interstitial W in amorphous Ru37Ta37N26, optimized from starting points in the largest free-volume pockets, avg. over sites | r2SCAN (remark: not checked against measurements; a learned potential made the glass) | heat of solution relative to bulk W 1.40 eV
interstitial Cd in amorphous Al2O3, q = +2, midgap Fermi level, mean over the most stable site in each supercell | r2SCAN+rVV10 on r2SCAN geometries (remark: not checked against measurements; a learned potential made the glass) | heat of solution relative to bulk Cd 1.05 eV | E_sol (ref. free Cd atom) -0.28 eV
zirconium nitride (Fm-3m), Sn_Zr, chemical-potential range limited by precipitation of the pure elements or by vacancies forming spontaneously, without other compounds as competing phases | PBEsol on r2SCAN geometries (remark: not checked against measurements) | dissolution energy of Sn from bulk Sn (Zr-rich) 5.78 eV | dissolution energy of Sn from bulk Sn (N-rich) 2.81 eV
titanium disilicide (Fddd), O bound to the Ti vacancy, O coordination: 2 Si, incl. E_f(V_Ti) vs. elemental Ti, O source: O2 gas | r2SCAN (remark: not checked against measurements) | dissolution energy neglecting zero-point vibrations 1.51 eV | zero-point-corrected energy of solution ΔE_sol 1.53 eV
ruthenium aluminide (Pm-3m), Zn_Al | r2SCAN (remark: not checked against measurements) | defect formation energy of dissolved Zn, chemical potentials fixed by bulk Zn and bulk Al 1.74 eV
interstitial Y in amorphous TaN, optimized from starting points in the largest free-volume pockets, avg. over sites | RPBE on r2SCAN geometries (remark: not checked against measurements; a learned potential made the glass) | heat of solution relative to bulk Y -0.74 eV
interstitial Rh in a-SiN:H with 20 at.% H, q = 0, average of the lowest-energy sites of the cells | r2SCAN+rVV10 on r2SCAN geometries (remark: not checked against measurements; the glass is a bond-switching model; the glass settled further in some cells; the guest binds to a flaw of the glass in some cells) | heat of solution relative to bulk Rh 1.60 eV | E_sol (ref. free Rh atom) -4.19 eV
hydrogenated amorphous silicon, with 10% H (modelled as H12Si108), one HCl molecule, at one cell's lowest site, centred 2.52 Å from the nearest atom of the undisturbed glass, closest contact H to Si 2.49 Å | rev-vdW-DF2 on r2SCAN+rVV10 geometries (remark: not checked against measurements; a learned potential made the glass; for the intact gas, which may also react with the glass) | incorporation energy relative to the isolated gas species (negative if bound) -0.40 eV
CoAl (Pm-3m), Cl trapped at a vacancy of Al, Cl next to 8 Co and 1 Al, including the vacancy's formation, Cl taken from Cl2 gas, removed Al referred to the pure element | PBEsol on rescaled r2SCAN geometries (remark: not checked against measurements; run without spin, though r2SCAN would give the crystal moments) | dissolution energy neglecting zero-point vibrations 4.53 eV | solution energy E_sol with r²SCAN ZPE 4.56 eV
added Na atom in a-SiCN:H (H content 39 at.%), q = +1, midgap Fermi level, mean over the most stable site in each supercell | HSE06 on r2SCAN geometries (remark: not checked against measurements; the glass is a bond-switching model; the glass settled further in some cells) | E_sol (ref. free Na atom) -1.43 eV
ditantalum nitride (P-31m), Li_i | RPBE on r2SCAN geometries (remark: not checked against measurements) | heat of solution of Li from bulk lithium 4.10 eV
a-SiOC with 9% C and no H, with a single In interstitial, q = +3, midgap Fermi level, mean over the most stable site in each supercell | r2SCAN+rVV10 on r2SCAN geometries (remark: not checked against measurements; the glass is a bond-switching model) | heat of solution relative to bulk In 6.01 eV | E_sol (ref. free In atom) 3.37 eV